Relaxed structures from a DFT study of these cases:
- a layer of atomic O on the Al/Ru-terminated RuAl(110) surface; 10.5 O atoms/nm²
- subsurface interstitial O under the Al/Ru-terminated RuAl(110) surface
- inward diffusion of O at the Al/Ru-terminated RuAl(110) surface
- outward diffusion of O at the Al/Ru-terminated RuAl(110) surface
- the transition state for diffusion of O into the Al/Ru-terminated RuAl(110) surface

They can include metastable forms, forms that only their symmetry keeps from distorting, and reference structures, such as a clean host or a free molecule. Many lattices were held, and may come from another functional. Learned potentials proposed many of the starting structures, and made any amorphous part.

A slab (36 Al, 8 O and 36 Ru atoms), relaxed in rev-vdW-DF2 with the first 24 atoms held:
80
Lattice="8.9748 0 0 -2.9916 8.4615 0 0 0 24.1" pbc="T T F"
Ru 4.487 0 5.5
Al 1.994 0.705 5.5
Ru -0.499 1.41 5.5
Al 5.983 2.115 5.5
Ru 3.49 2.821 5.5
Al 0.997 3.526 5.5
Ru -1.496 4.231 5.5
Al 4.986 4.936 5.5
Ru 2.493 5.641 5.5
Al 0 6.346 5.5
Ru -2.493 7.051 5.5
Al 3.989 7.756 5.5
Al 0 0 7.615
Ru 6.482 0.705 7.615
Al 3.989 1.41 7.615
Ru 1.496 2.115 7.615
Al -0.997 2.821 7.615
Ru 5.485 3.526 7.615
Al 2.992 4.231 7.615
Ru 0.499 4.936 7.615
Al -1.994 5.641 7.615
Ru 4.487 6.346 7.615
Al 1.994 7.051 7.615
Ru -0.499 7.756 7.615
Ru 4.487 0 9.74
Al 1.995 0.705 9.7
Ru -0.497 1.415 9.726
Al 5.984 2.118 9.7
Ru 3.489 2.819 9.74
Al 0.998 3.53 9.704
Ru -1.493 4.23 9.726
Al 4.988 4.934 9.695
Ru 2.493 5.642 9.739
Al 0.001 6.343 9.703
Ru -2.492 7.05 9.722
Al 3.991 7.759 9.695
Ru 6.479 0.7 11.795
Ru 1.495 2.118 11.803
Ru 5.479 3.53 11.8
Ru 0.497 4.935 11.819
Ru 4.485 6.343 11.791
Ru -0.493 7.756 11.8
Al 0.003 0 11.855
Al 3.99 1.412 11.903
Al 7.972 2.824 11.862
Al 2.984 4.233 11.889
Al -1.99 5.636 11.861
Al 1.991 7.046 11.891
Al 1.975 0.695 13.846
Al 5.982 2.119 13.838
Al 5.01 4.942 13.844
Al 4.014 7.763 13.833
Al 0.981 3.502 13.869
Al -0.029 6.357 13.868
Ru 8.46 1.416 14.008
Ru 6.473 7.04 14.002
Ru 3.494 2.842 14.052
Ru -1.487 4.23 14.054
Ru 2.491 5.64 14.083
Ru 1.515 8.449 14.056
Al 0.187 0.061 16.021
Ru 6.433 0.683 15.961
Ru 1.623 2.128 15.975
Ru 5.404 3.486 15.965
Ru 0.654 4.998 15.976
Ru 4.415 6.342 15.951
Ru -0.404 7.817 15.979
Al -0.915 2.836 16.085
Al -1.948 5.683 16.076
Al 4.004 1.393 16.398
Al 3.031 4.256 16.424
Al 2.033 7.09 16.432
O 6.677 2.351 17.111
O 5.656 5.178 17.105
O 4.801 8.051 17.069
O 0.439 3.302 17.156
O -0.599 6.155 17.15
O 3.365 2.769 17.336
O 2.464 5.646 17.373
O 1.282 8.393 17.378

A slab (36 Al, 8 O and 36 Ru atoms), relaxed in rev-vdW-DF2 with the first 24 atoms held:
80
Lattice="8.9748 0 0 -2.9916 8.4615 0 0 0 24.1" pbc="T T F"
Ru 4.487 0 5.5
Al 1.994 0.705 5.5
Ru -0.499 1.41 5.5
Al 5.983 2.115 5.5
Ru 3.49 2.821 5.5
Al 0.997 3.526 5.5
Ru -1.496 4.231 5.5
Al 4.986 4.936 5.5
Ru 2.493 5.641 5.5
Al 0 6.346 5.5
Ru -2.493 7.051 5.5
Al 3.989 7.756 5.5
Al 0 0 7.615
Ru 6.482 0.705 7.615
Al 3.989 1.41 7.615
Ru 1.496 2.115 7.615
Al -0.997 2.821 7.615
Ru 5.485 3.526 7.615
Al 2.992 4.231 7.615
Ru 0.499 4.936 7.615
Al -1.994 5.641 7.615
Ru 4.487 6.346 7.615
Al 1.994 7.051 7.615
Ru -0.499 7.756 7.615
Ru 4.485 0.001 9.726
Al 1.993 0.701 9.703
Ru -0.498 1.411 9.74
Al 5.982 2.113 9.701
Ru 3.489 2.816 9.726
Al 0.996 3.525 9.699
Ru -1.496 4.231 9.739
Al 4.983 4.934 9.695
Ru 2.492 5.642 9.722
Al -0.002 6.35 9.703
Ru 6.481 7.05 9.739
Al 3.986 7.758 9.696
Ru 6.486 0.7 11.802
Ru 1.495 2.113 11.802
Ru 5.487 3.531 11.797
Ru 0.492 4.936 11.798
Ru 4.489 6.348 11.794
Ru -0.499 7.757 11.818
Al 3.994 1.406 11.863
Al 7.975 2.818 11.902
Al 2.988 4.23 11.856
Al -1.992 5.647 11.89
Al 1.989 7.055 11.861
Al -2.986 8.459 11.889
Al 5.981 2.111 13.839
Al 1.014 3.533 13.844
Al 4.957 4.928 13.836
Al 3.962 7.747 13.845
Al 2.008 0.729 13.868
Al 0.026 6.334 13.867
Ru 3.504 2.815 14.008
Ru 2.498 5.651 14.003
Ru 4.476 0 14.054
Ru 8.469 1.386 14.054
Ru 7.457 4.241 14.055
Ru 6.48 7.051 14.083
Ru 6.559 0.739 15.967
Ru 1.37 2.103 15.975
Ru 5.535 3.548 15.961
Al 2.806 4.17 16.022
Ru 0.4 4.871 15.977
Ru 4.557 6.351 15.954
Ru -0.657 7.696 15.975
Al 3.906 1.399 16.085
Al 1.943 7.005 16.077
Al 7.963 2.831 16.397
Al 6.94 5.607 16.427
Al 5.94 8.439 16.43
O 5.291 1.876 17.111
O 4.174 4.64 17.072
O 0.59 6.534 17.149
O 3.31 7.513 17.108
O 2.553 0.928 17.155
O -0.364 1.465 17.344
O -1.303 4.293 17.371
O -2.484 7.041 17.375

A slab (36 Al, 8 O and 36 Ru atoms), relaxed in rev-vdW-DF2 with the first 24 atoms held:
80
Lattice="8.9748 0 0 -2.9916 8.4615 0 0 0 24.1" pbc="T T F"
Ru 4.487 0 5.5
Al 1.994 0.705 5.5
Ru -0.499 1.41 5.5
Al 5.983 2.115 5.5
Ru 3.49 2.821 5.5
Al 0.997 3.526 5.5
Ru -1.496 4.231 5.5
Al 4.986 4.936 5.5
Ru 2.493 5.641 5.5
Al 0 6.346 5.5
Ru -2.493 7.051 5.5
Al 3.989 7.756 5.5
Al 0 0 7.615
Ru 6.482 0.705 7.615
Al 3.989 1.41 7.615
Ru 1.496 2.115 7.615
Al -0.997 2.821 7.615
Ru 5.485 3.526 7.615
Al 2.992 4.231 7.615
Ru 0.499 4.936 7.615
Al -1.994 5.641 7.615
Ru 4.487 6.346 7.615
Al 1.994 7.051 7.615
Ru -0.499 7.756 7.615
Ru 4.487 0.003 9.73
Al 1.996 0.704 9.708
Ru -0.499 1.409 9.739
Al 5.986 2.114 9.712
Ru 3.493 2.816 9.73
Al 1.005 3.515 9.687
Ru -1.494 4.232 9.733
Al 4.989 4.931 9.702
Ru 2.499 5.643 9.724
Al 0 6.36 9.696
Ru 6.48 7.051 9.736
Al 3.989 7.764 9.706
Ru 6.478 0.7 11.832
Ru 1.48 2.118 11.809
Ru 5.471 3.526 11.822
Al 2.994 4.222 11.849
Ru 0.498 4.925 11.762
Ru 4.495 6.347 11.809
Al 1.984 7.061 11.844
Ru -0.506 7.749 11.824
Al 3.984 1.403 11.863
Al 7.957 2.822 11.88
Al 6.981 5.634 11.874
Al 5.981 8.457 11.883
Al 1.012 3.578 13.822
Al 0.076 6.275 13.811
Al 1.996 0.748 13.858
Al 5.985 2.121 13.893
Al 4.99 4.926 13.893
Al 3.954 7.748 13.851
Ru 4.469 0.007 14.047
Ru -0.481 1.452 14.004
Ru 3.498 2.81 14.017
Ru 7.468 4.238 14.04
Ru 2.545 5.661 13.966
Ru -2.391 7.017 14.056
O 5.148 8.184 15.475
Ru -0.511 7.585 15.895
Ru 6.487 0.846 16.025
Ru 1.322 2.211 15.96
Al 2.817 4.21 15.993
Ru 0.482 4.941 15.976
Ru 4.594 6.263 16.031
Al 3.73 1.357 16.121
Ru 5.47 3.521 16.067
Al 2.183 7.068 16.059
Al -1.047 2.966 16.38
Al 6.979 5.561 16.467
Al 0.388 0.049 16.957
O 4.116 4.614 17.142
O 0.818 6.622 17.134
O 2.254 0.796 17.184
O 5.097 1.818 17.15
O -0.424 1.567 17.318
O -1.08 4.4 17.448
O 6.237 6.846 17.49

A slab (36 Al, 8 O and 36 Ru atoms), relaxed in rev-vdW-DF2 with the first 24 atoms held:
80
Lattice="8.9748 0 0 -2.9916 8.4615 0 0 0 24.1" pbc="T T F"
Ru 4.487 0 5.5
Al 1.994 0.705 5.5
Ru -0.499 1.41 5.5
Al 5.983 2.115 5.5
Ru 3.49 2.821 5.5
Al 0.997 3.526 5.5
Ru -1.496 4.231 5.5
Al 4.986 4.936 5.5
Ru 2.493 5.641 5.5
Al 0 6.346 5.5
Ru -2.493 7.051 5.5
Al 3.989 7.756 5.5
Al 0 0 7.615
Ru 6.482 0.705 7.615
Al 3.989 1.41 7.615
Ru 1.496 2.115 7.615
Al -0.997 2.821 7.615
Ru 5.485 3.526 7.615
Al 2.992 4.231 7.615
Ru 0.499 4.936 7.615
Al -1.994 5.641 7.615
Ru 4.487 6.346 7.615
Al 1.994 7.051 7.615
Ru -0.499 7.756 7.615
Ru 4.47 0.003 9.746
Al 1.987 0.733 9.709
Ru -0.502 1.428 9.723
Al 5.977 2.108 9.704
Ru 3.494 2.818 9.73
Al 1.01 3.529 9.695
Ru -1.487 4.217 9.721
Al 4.996 4.907 9.702
Ru 2.511 5.644 9.74
Al 0.022 6.326 9.704
Ru -2.489 7.051 9.705
Al 3.969 7.788 9.7
Ru 6.448 0.715 11.836
Ru 1.516 2.157 11.835
Ru 5.466 3.496 11.835
Ru 0.529 4.917 11.818
Ru 4.442 6.335 11.814
Ru -0.448 7.777 11.842
Al -0.1 0.3 11.904
Al 3.974 1.418 11.883
Al 7.97 2.819 11.916
Al 3.015 4.225 11.869
Al -1.887 5.346 11.911
Al 1.99 7.056 11.864
O -2.492 7.053 11.969
Al 1.985 0.791 13.912
Al 5.979 2.096 13.917
Al 1.036 3.552 13.914
Al 4.987 4.901 13.896
Al 0.08 6.281 13.897
Al 3.938 7.797 13.895
Ru 2.544 5.653 13.987
Ru 1.443 8.46 14.047
Ru 8.47 1.421 14.092
Ru 3.519 2.822 14.057
Ru 7.478 4.219 14.129
Ru -2.449 7.066 14.193
Ru 6.568 0.735 16.031
Ru 1.404 2.114 16.04
Ru 5.561 3.568 16.049
Ru 0.477 4.937 16.026
Ru 4.583 6.361 15.963
Al 2.167 7.083 16.039
Ru -0.62 7.695 15.985
Al 3.984 1.407 16.113
Al 2.839 4.205 16.051
Al -0.968 2.915 16.481
Al 5.943 8.399 16.512
Al -1.988 5.623 16.565
O 4.189 4.697 17.116
O 0.789 6.679 17.106
O 2.617 0.901 17.153
O 5.342 1.888 17.183
O 8.465 1.43 17.354
O -1.139 4.373 17.496
O 6.234 6.941 17.493

A slab (36 Al, 8 O and 36 Ru atoms), relaxed in rev-vdW-DF2 with the first 24 atoms held:
80
Lattice="8.9748 0 0 -2.9916 8.4615 0 0 0 24.1" pbc="T T F"
Ru 4.487 0 5.5
Al 1.994 0.705 5.5
Ru -0.499 1.41 5.5
Al 5.983 2.115 5.5
Ru 3.49 2.821 5.5
Al 0.997 3.526 5.5
Ru -1.496 4.231 5.5
Al 4.986 4.936 5.5
Ru 2.493 5.641 5.5
Al 0 6.346 5.5
Ru -2.493 7.051 5.5
Al 3.989 7.756 5.5
Al 0 0 7.615
Ru 6.482 0.705 7.615
Al 3.989 1.41 7.615
Ru 1.496 2.115 7.615
Al -0.997 2.821 7.615
Ru 5.485 3.526 7.615
Al 2.992 4.231 7.615
Ru 0.499 4.936 7.615
Al -1.994 5.641 7.615
Ru 4.487 6.346 7.615
Al 1.994 7.051 7.615
Ru -0.499 7.756 7.615
Ru 4.489 0.004 9.736
Al 2.002 0.7 9.719
Ru -0.484 1.383 9.711
Al 5.959 2.114 9.693
Al 0.986 3.518 9.693
Ru -1.501 4.261 9.711
Al 4.974 4.929 9.702
Ru 2.479 5.638 9.745
Al 0.003 6.36 9.711
Ru -2.492 7.05 9.73
Al 3.983 7.75 9.7
Ru 3.478 2.813 9.756
Al 7.774 2.744 11.623
Ru 6.474 0.67 11.832
Ru 1.53 2.097 11.846
Ru 5.467 3.544 11.849
Ru 0.507 4.972 11.823
Ru 4.498 6.35 11.811
Al 4.004 1.407 11.892
Al 3.013 4.243 11.89
Al 6.966 5.658 11.868
Al 1.994 7.055 11.877
Ru -0.488 7.758 11.851
Al 5.989 8.438 11.868
O -0.075 3.161 12.97
Al 2.067 0.726 13.945
Al 6.015 2.086 13.886
Al 4.983 4.98 13.903
Al 0.079 6.372 13.936
Al 4.009 7.749 13.888
Ru 2.546 5.679 14.013
Ru 4.514 0.014 14.064
Ru -0.45 1.337 14.065
Ru 3.589 2.83 14.071
Al 1.263 3.612 14.108
Ru 7.444 4.3 14.116
Ru -2.425 7.061 14.095
Ru 6.643 0.74 16.008
Ru 5.645 3.591 16.015
Ru 4.569 6.366 16.03
Al 4.06 1.435 16.136
Ru 1.467 2.098 16.066
Al 2.908 4.227 16.123
Ru 0.5 4.968 16.053
Al 2.207 7.11 16.076
Ru -0.516 7.741 16.06
Al -2.966 8.404 16.437
Al -0.895 2.91 16.484
Al -1.944 5.683 16.467
O 2.71 0.946 17.211
O 5.436 1.902 17.177
O 4.295 4.665 17.159
O 0.858 6.673 17.166
O -0.44 1.416 17.34
O -1.234 4.369 17.446
O 6.23 6.944 17.44

A slab (36 Al, 8 O and 36 Ru atoms), relaxed in rev-vdW-DF2 with the first 24 atoms held:
80
Lattice="8.9748 0 0 -2.9916 8.4615 0 0 0 24.1" pbc="T T F"
Ru 4.487 0 5.5
Al 1.994 0.705 5.5
Ru -0.499 1.41 5.5
Al 5.983 2.115 5.5
Ru 3.49 2.821 5.5
Al 0.997 3.526 5.5
Ru -1.496 4.231 5.5
Al 4.986 4.936 5.5
Ru 2.493 5.641 5.5
Al 0 6.346 5.5
Ru -2.493 7.051 5.5
Al 3.989 7.756 5.5
Al 0 0 7.615
Ru 6.482 0.705 7.615
Al 3.989 1.41 7.615
Ru 1.496 2.115 7.615
Al -0.997 2.821 7.615
Ru 5.485 3.526 7.615
Al 2.992 4.231 7.615
Ru 0.499 4.936 7.615
Al -1.994 5.641 7.615
Ru 4.487 6.346 7.615
Al 1.994 7.051 7.615
Ru -0.499 7.756 7.615
Ru 4.488 0.001 9.732
Al 1.995 0.702 9.714
Ru 8.475 1.404 9.736
Al 5.981 2.11 9.707
Ru 3.489 2.818 9.728
Al 0.997 3.52 9.696
Ru 7.476 4.228 9.721
Al 4.981 4.937 9.703
Ru 2.496 5.646 9.727
Al -0.004 6.355 9.698
Ru -2.495 7.055 9.733
Al 3.987 7.756 9.711
Ru 6.49 0.707 11.831
Ru 1.485 2.121 11.816
Ru 5.469 3.52 11.808
Al 2.994 4.23 11.846
Ru 0.504 4.945 11.782
Al -1.984 5.617 11.844
Ru 4.514 6.348 11.827
Ru -0.503 7.746 11.836
Al 0.008 0.006 11.89
Al 3.99 1.404 11.854
Al 7.965 2.838 11.853
Al 2.002 7.064 11.855
Al 2.042 0.752 13.827
Al 1.018 3.587 13.835
Al 5.944 2.113 13.88
Al 4.958 4.909 13.884
Al 0.064 6.297 13.875
Al 3.99 7.76 13.892
Ru 8.403 1.525 14.011
Ru 3.477 2.815 14.028
Ru 7.437 4.217 14.047
Ru 2.517 5.653 13.967
Ru 6.514 6.901 14.026
Ru 1.46 8.453 14.044
O 0.886 0.213 15.232
Ru 6.491 0.745 15.994
Ru 1.332 2.316 16.003
Ru 5.494 3.535 16.041
Al 2.859 4.241 16.027
Ru 0.471 4.897 16.021
Ru 4.533 6.342 15.993
Al 2.146 7.066 16.04
Ru -0.522 7.536 16.034
Al 3.868 1.385 16.102
Al 7.907 2.906 16.424
Al 6.955 5.556 16.422
Al 5.774 8.425 16.714
O 2.452 0.91 17.067
O 5.243 1.835 17.164
O 4.181 4.667 17.155
O 0.828 6.567 17.152
O -0.375 1.573 17.383
O -1.178 4.365 17.438
O 6.398 6.941 17.397

A slab (36 Al, 8 O and 36 Ru atoms), relaxed in rev-vdW-DF2 with the first 24 atoms held:
80
Lattice="8.9748 0 0 -2.9916 8.4615 0 0 0 24.1" pbc="T T F"
Ru 4.487 0 5.5
Al 1.994 0.705 5.5
Ru -0.499 1.41 5.5
Al 5.983 2.115 5.5
Ru 3.49 2.821 5.5
Al 0.997 3.526 5.5
Ru -1.496 4.231 5.5
Al 4.986 4.936 5.5
Ru 2.493 5.641 5.5
Al 0 6.346 5.5
Ru -2.493 7.051 5.5
Al 3.989 7.756 5.5
Al 0 0 7.615
Ru 6.482 0.705 7.615
Al 3.989 1.41 7.615
Ru 1.496 2.115 7.615
Al -0.997 2.821 7.615
Ru 5.485 3.526 7.615
Al 2.992 4.231 7.615
Ru 0.499 4.936 7.615
Al -1.994 5.641 7.615
Ru 4.487 6.346 7.615
Al 1.994 7.051 7.615
Ru -0.499 7.756 7.615
Ru 4.482 0.002 9.718
Al 1.991 0.705 9.698
Ru -0.499 1.417 9.747
Al 5.979 2.114 9.701
Ru 3.488 2.817 9.722
Al 0.999 3.528 9.704
Ru -1.493 4.223 9.744
Al 4.987 4.927 9.697
Ru 2.493 5.641 9.716
Al -0.002 6.342 9.697
Ru 6.477 7.053 9.747
Al 3.983 7.765 9.699
Ru 6.503 0.727 11.808
Al 3.995 1.409 11.829
Ru 1.48 2.103 11.81
Ru 5.503 3.528 11.813
Al 2.989 4.218 11.82
Ru 0.489 4.938 11.808
Ru 4.5 6.346 11.784
Al 1.996 7.071 11.818
Ru -0.507 7.752 11.799
Al -1.993 5.64 11.898
Al -2.986 8.456 11.926
Al -1 2.831 11.958
Al 0.989 3.514 13.842
Al 4.932 4.932 13.842
Al 3.954 7.739 13.815
Al 2.004 0.705 13.862
Al 6.007 2.133 13.909
Ru 2.479 5.642 13.926
Al 0.052 6.371 13.855
Ru 4.473 0.018 13.97
Ru 3.497 2.803 13.968
Ru 8.485 1.344 14.11
Ru 7.434 4.334 14.135
Ru -2.456 7.02 14.148
Al 2.892 4.209 15.897
Ru 4.568 6.418 15.927
Al 2.099 7.073 15.932
Ru 6.577 0.604 15.984
Al 4.076 1.429 16.002
Ru 5.508 3.675 16.005
Ru 0.382 4.779 16.031
Ru -0.633 7.69 15.977
Ru 1.316 2.145 16.053
Al 8.921 0.071 16.713
Al -1.931 5.513 16.794
O 2.676 1.004 17.019
O -0.085 3.128 17.03
O 0.785 6.531 17.01
O 4.083 4.821 17.065
O 5.405 1.886 17.173
O -2.28 7.113 17.453
Al 7.244 2.549 17.569
O 7.742 0.869 17.792
O 6.614 4.162 17.854

A slab (36 Al, 8 O and 36 Ru atoms), relaxed in rev-vdW-DF2 with the first 24 atoms held:
80
Lattice="8.9748 0 0 -2.9916 8.4615 0 0 0 24.1" pbc="T T F"
Ru 4.487 0 5.5
Al 1.994 0.705 5.5
Ru -0.499 1.41 5.5
Al 5.983 2.115 5.5
Ru 3.49 2.821 5.5
Al 0.997 3.526 5.5
Ru -1.496 4.231 5.5
Al 4.986 4.936 5.5
Ru 2.493 5.641 5.5
Al 0 6.346 5.5
Ru -2.493 7.051 5.5
Al 3.989 7.756 5.5
Al 0 0 7.615
Ru 6.482 0.705 7.615
Al 3.989 1.41 7.615
Ru 1.496 2.115 7.615
Al -0.997 2.821 7.615
Ru 5.485 3.526 7.615
Al 2.992 4.231 7.615
Ru 0.499 4.936 7.615
Al -1.994 5.641 7.615
Ru 4.487 6.346 7.615
Al 1.994 7.051 7.615
Ru -0.499 7.756 7.615
Ru 4.487 0.003 9.718
Al 1.991 0.711 9.687
Ru 8.471 1.415 9.746
Al 5.98 2.116 9.713
Ru 3.491 2.817 9.722
Al 1.001 3.525 9.696
Ru 7.477 4.221 9.746
Al 4.987 4.93 9.71
Ru 2.495 5.643 9.715
Al 0 6.342 9.679
Ru 6.477 7.051 9.746
Al 3.988 7.761 9.709
Ru 6.504 0.719 11.833
Al 3.997 1.406 11.834
Ru 1.48 2.098 11.789
Ru 5.499 3.526 11.837
Al 2.996 4.226 11.824
Ru 0.484 4.948 11.772
Ru 4.505 6.349 11.812
Al 2.004 7.071 11.822
Ru -0.512 7.747 11.769
Al 6.978 5.631 11.909
Al -2.99 8.457 11.924
Al 7.972 2.828 11.958
Al 2.04 0.656 13.816
Al 1.029 3.57 13.753
Al 0.058 6.4 13.808
Al 5.994 2.117 13.908
Al 4.941 4.917 13.882
Ru 2.495 5.668 13.939
Al 3.966 7.748 13.868
Ru 4.488 0.017 13.998
Ru 3.487 2.791 13.981
Ru -2.475 7.016 14.113
Ru -0.423 1.374 14.202
Ru -1.497 4.311 14.224
Ru 1.229 2.237 15.868
Al 2.951 4.241 15.889
Ru 0.408 4.784 15.903
Ru -0.637 7.63 15.945
Ru 6.578 0.706 15.991
Al 3.87 1.375 16.05
Ru 5.575 3.549 16.024
Ru 4.585 6.404 15.97
Al 2.101 7.081 16.006
Al 8.94 0.077 16.667
Al -1.932 5.478 16.713
O 2.455 0.941 17.062
O 5.247 1.799 17.097
O 4.164 4.733 17.079
O 0.775 6.544 17.075
O 0.532 3.364 17.436
O -2.429 7.033 17.38
Al 7.854 2.746 17.523
O 7.886 1.026 17.752
O 6.787 4.083 17.789

A slab (36 Al, 8 O and 36 Ru atoms), relaxed in rev-vdW-DF2 with the first 24 atoms held:
80
Lattice="8.9748 0 0 -2.9916 8.4615 0 0 0 24.1" pbc="T T F"
Ru 4.487 0 5.5
Al 1.994 0.705 5.5
Ru -0.499 1.41 5.5
Al 5.983 2.115 5.5
Ru 3.49 2.821 5.5
Al 0.997 3.526 5.5
Ru -1.496 4.231 5.5
Al 4.986 4.936 5.5
Ru 2.493 5.641 5.5
Al 0 6.346 5.5
Ru -2.493 7.051 5.5
Al 3.989 7.756 5.5
Al 0 0 7.615
Ru 6.482 0.705 7.615
Al 3.989 1.41 7.615
Ru 1.496 2.115 7.615
Al -0.997 2.821 7.615
Ru 5.485 3.526 7.615
Al 2.992 4.231 7.615
Ru 0.499 4.936 7.615
Al -1.994 5.641 7.615
Ru 4.487 6.346 7.615
Al 1.994 7.051 7.615
Ru -0.499 7.756 7.615
Ru 4.484 0.003 9.727
Al 1.991 0.699 9.705
Ru 8.473 1.412 9.726
Al 5.981 2.121 9.709
Ru 3.493 2.815 9.73
Al 0.997 3.526 9.695
Ru 7.474 4.24 9.736
Al 4.981 4.93 9.711
Ru 2.496 5.642 9.726
Al 0.002 6.352 9.703
Ru -2.49 7.041 9.735
Al 3.99 7.754 9.7
Ru 6.473 0.695 11.803
Ru 1.509 2.123 11.794
Ru 5.49 3.529 11.84
Al 3.004 4.242 11.844
Ru 0.486 4.929 11.801
Ru 4.513 6.362 11.821
Al 2.001 7.051 11.847
Ru -0.506 7.748 11.831
Al 0.004 0.029 11.851
Al 3.99 1.407 11.855
Al 7.975 2.802 11.851
Al -1.988 5.633 11.905
Al 1.064 3.516 13.827
Al 0.092 6.338 13.83
Al 1.994 0.775 13.871
Al 5.975 2.056 13.878
Al 4.998 4.972 13.893
Al 3.938 7.758 13.875
Ru 4.435 0.004 14.027
Ru 8.453 1.413 14.01
Ru 3.53 2.832 14.01
Ru 2.499 5.628 13.979
Ru 6.423 7.185 14.026
Ru 7.504 4.066 14.055
O -1.11 6.037 15.262
Ru 6.528 0.694 16.006
Ru 1.396 2.149 16.007
Ru 5.553 3.539 16.012
Al 2.918 4.213 16.04
Ru 0.559 4.722 15.997
Ru 4.516 6.353 15.997
Al 2.103 7.058 16.037
Ru -0.663 7.923 16.04
Al 3.983 1.401 16.09
Al 5.888 8.423 16.405
Al 7.951 2.845 16.467
Al 6.913 5.517 16.77
O 0.691 6.591 17.006
O 2.604 1.075 17.196
O 5.344 1.873 17.168
O 4.239 4.661 17.165
O 8.354 1.368 17.348
O 6.31 7.012 17.423
O -1.029 4.307 17.504

A slab (36 Al, 8 O and 36 Ru atoms), relaxed in rev-vdW-DF2 with the first 24 atoms held:
80
Lattice="8.9748 0 0 -2.9916 8.4615 0 0 0 24.1" pbc="T T F"
Ru 4.487 0 5.5
Al 1.994 0.705 5.5
Ru -0.499 1.41 5.5
Al 5.983 2.115 5.5
Ru 3.49 2.821 5.5
Al 0.997 3.526 5.5
Ru -1.496 4.231 5.5
Al 4.986 4.936 5.5
Ru 2.493 5.641 5.5
Al 0 6.346 5.5
Ru -2.493 7.051 5.5
Al 3.989 7.756 5.5
Al 0 0 7.615
Ru 6.482 0.705 7.615
Al 3.989 1.41 7.615
Ru 1.496 2.115 7.615
Al -0.997 2.821 7.615
Ru 5.485 3.526 7.615
Al 2.992 4.231 7.615
Ru 0.499 4.936 7.615
Al -1.994 5.641 7.615
Ru 4.487 6.346 7.615
Al 1.994 7.051 7.615
Ru -0.499 7.756 7.615
Al 1.995 0.713 9.717
Ru -0.497 1.411 9.732
Al 5.982 2.104 9.709
Ru 3.497 2.814 9.736
Al 1.008 3.517 9.711
Ru -1.483 4.207 9.708
Al 4.961 4.929 9.688
Ru 2.478 5.637 9.745
Al -0.011 6.348 9.696
Ru -2.498 7.079 9.711
Al 3.975 7.761 9.7
Ru 4.47 0.002 9.752
Al 6.786 5.568 11.628
Ru 6.484 0.705 11.829
Ru 1.502 2.12 11.845
Ru 5.475 3.498 11.838
Ru 0.529 4.916 11.825
Ru 4.472 6.366 11.823
Al 8.96 0.019 11.87
Al 3.989 1.41 11.892
Al 7.969 2.799 11.869
Al 3.006 4.222 11.874
Al 2.006 7.072 11.886
Ru -0.493 7.794 11.852
O -1.071 5.971 12.991
Al 6.02 2.097 13.902
Al 1.086 3.544 13.928
Al 4.99 4.95 13.878
Al 3.99 7.766 13.888
Al 2.041 0.771 13.952
Ru -0.462 1.429 14.05
Ru 2.563 5.646 14.005
Ru 4.521 0.044 14.069
Ru 3.558 2.832 14.066
Ru 7.493 4.159 14.12
Al 0.271 6.423 14.12
Ru -2.495 7.139 14.117
Ru 6.612 0.734 16.026
Ru 1.448 2.126 16.045
Ru 5.626 3.583 16.02
Ru 4.592 6.365 16.001
Al 4.032 1.431 16.139
Al 2.887 4.216 16.075
Ru 0.507 4.935 16.059
Al 2.215 7.098 16.098
Ru -0.543 7.738 16.084
Al -0.922 2.904 16.454
Al -1.939 5.655 16.521
Al 5.993 8.408 16.451
O 4.251 4.668 17.133
O 2.666 0.99 17.21
O 5.418 1.903 17.177
O 0.86 6.648 17.18
O -0.49 1.414 17.328
O -1.206 4.343 17.469
O 6.283 6.963 17.457
